DFT results

| formula | system | method | remark | result |
|---|---|---|---|---|
| stepped Si(001)-2x1:H surface, SB steps, no rebonding at the edge | reaction SiH4(g) + H* → SiH3* + H2(g) (exchange with a surface group; the molecule's Si atom gives one of its own H atoms to the leaving group, and takes the surface's) at a surface Si atom at a step's edge, surface cell area 4.73 nm² | transition-state theory on rev-vdW-DF2//r2SCAN+rVV10 | not checked against measurements; a lower path may exist | lg(r/s⁻¹) per free surface site, gas → TS, 1 Torr, 400 °C -9.7; lg(r/s⁻¹) per free surface site, gas → TS, 1 Torr, 600 °C -6.1; lg(r/s⁻¹) per free surface site, gas → TS, 1 Torr, 800 °C -3.8; lg(r/s⁻¹) per free surface site, gas → TS, 1 Torr, 1000 °C -2.2 |
| corundum (aluminium oxide) | C-N pair (CO–NO), charge 0, spin 1/2, about C1 symmetry, nucleus: Al with 5 O at 1.84 to 2.01 Å and 1 N at 1.92 Å, 2.81 Å from the atom with the most spin | DD-PBE0 on HSE06 geometries | the sign means little, as η is near 1 | ²⁷Al C_Q 4.60 MHz |